DFT results

We ran PET-OMAD-S (machine-learned potential) on Zr3NbRu (R3m) and found that its shear modulus (Hill average) is 51.36 GPa, its Young's modulus (Hill average) is 135.0 GPa, its highest zone-centre vibration of the computed cell is 200.3 cm⁻¹, its energy of mixing from Zr4Ru and Nb4Ru in the R-3m structure is -3.263 meV/atom, its Poisson's ratio (Hill average) is 0.314 and its longitudinal speed of sound in a polycrystal is 4.804 km/s.
When Be6Mn8O24SSeSi6 (P23) is calculated with HISS (remark: not the ground state), the shear modulus (Hill average) is 50.63 GPa, the Young's modulus (Hill average) is 134.2 GPa, the highest zone-centre vibration of the computed cell is 1050 cm⁻¹, the largest spin moment on one atom is 4.369 μB, the energy of mixing from Be3Mn4Si3O12S and Be3Mn4Si3O12Se in the P-43n structure is 0.722 meV/atom and the Poisson's ratio (Hill average) is 0.326.